Calculated properties

[DFT (LDA)] S₉Sb₈ (#166): theoretical band gap = 0.00 eV
[r2SCAN-L] Mg2Hg4SSe5 (P3m1): theoretical band gap = 0.00 eV
[DFT-PBEsol] Bi₃SbSi₂Zn₂ (#5): theoretical band gap = 0.00 eV
[DFT-PBEsol] Gd3Fe5O12 (Ia-3d) (remark: doubtful: the run may have ended in a false, metastable or unconverged electronic or spin state): theoretical band gap = 0.00 eV
[r2SCAN+rVV10] TiSn2Pt2Te10 (P3m1): theoretical band gap = 0.00 eV
[DFT (LDA)] Co₇Ti (#187): theoretical band gap = 0.00 eV
[GW (G0W0@HSE06)] BN₂Sc (#156): theoretical band gap = 3.34 eV
[DD-PBE0] Hf₂N₂Se (#194), +1.6% biaxial strain in the (0001) plane, other dimensions held: theoretical band gap = 1.23 eV